Simulation summary

A Ge–F defect pair (Ge_Si–F_i) in α-quartz silica (No. 154) (charge 0, spin 1/2, about C1 symmetry, nucleus: F with 1 Ge at 1.82 Å and 1 O at 2.02 Å, part of the defect, 2.02 Å from the atom with the most spin) was studied in DD-PBE0 on HSE06 geometries (remark: HSE06, which gave the structure, may spread the hole too far), where its isotropic ¹⁹F hyperfine coupling constant equals 369 MHz, its anisotropic ¹⁹F hyperfine constant b (A∥ = a + 2b) equals 407 MHz and its spin density integrated over the atom's Voronoi cell equals 0.192 electrons.